{"compound": "K2Te3O7", "space_group": "#2", "system": "(001) facet", "method": "DFT (r2SCAN)", "surface energy [J/m²]": 0.22}
{"compound": "AlGaP2", "space_group": "#115", "system": "(210) facet", "method": "DFT (r2SCAN)", "surface energy [J/m²]": 1.23}
{"compound": "RuCuO4", "space_group": "#30", "system": "(010) facet", "method": "DFT (r2SCAN)", "surface energy [J/m²]": 0.85}
{"compound": "YB4", "space_group": "P4/mbm", "system": "(111) surface", "method": "DFT (r2SCAN)", "surface energy [J/m²]": 2.09}
{"compound": "InCd11", "space_group": "#141", "system": "(210) facet", "method": "DFT (r2SCAN)", "surface energy [J/m²]": 0.46}
{"compound": "ZrTaO4", "space_group": "P21/c", "system": "(10-1) surface", "method": "DFT (r2SCAN)", "surface energy [J/m²]": 1.02}
{"compound": "Pr2O5C", "space_group": "#42", "system": "(130) facet", "method": "DFT (r2SCAN)", "surface energy [J/m²]": 1.00}
{"compound": "D019 Fe3Ge", "system": "(11-20) facet", "method": "DFT (r2SCAN)", "surface energy [J/m²]": 1.81}
{"compound": "τ-Co21Nb2B6", "system": "(111) facet", "method": "DFT (r2SCAN)", "surface energy [J/m²]": 2.73}
{"compound": "AlCo6Fe5", "space_group": "#71", "system": "(100) facet", "method": "DFT (r2SCAN)", "surface energy [J/m²]": 2.66}
{"compound": "CoVP", "space_group": "#62", "system": "(112) facet", "method": "DFT (r2SCAN)", "surface energy [J/m²]": 2.26}
{"compound": "Ti3La4O12", "space_group": "#148", "system": "(0001) facet", "method": "r2SCAN+rVV10", "surface energy [J/m²]": 1.16}